DFT results

Calculations on AsCuGeZr(100) [P4/nmm] (film 5.5 angstroms in thickness) with DFT-PBEsol yield a surface energy of 1.74 J/m².
In experiments on ZnTe (F-43m), the surface energy is 0.56 J/m² ((110) face, fracture energy, fracture experiments). With DFT-HSE06, we obtain for a (010) slab of zinc telluride (ZnTe) [Pmmn] (film 13.2 angstroms in thickness) (remark: doubtful: it includes the strain energy of another functional's geometry) a surface energy of 0.12 J/m².
With DFT-PBEsol, we obtain for a (10-10) slab of silver fluoride (AgF) [P63/mmc] (film 10.6 angstroms in thickness) a surface energy of 0.34 J/m².
Calculations on intermetallic LaPtAl(001) [Pnma] (film 15.6 angstroms in thickness) with PET-OMAD-S (machine-learned potential) yield a surface energy of 1.29 J/m².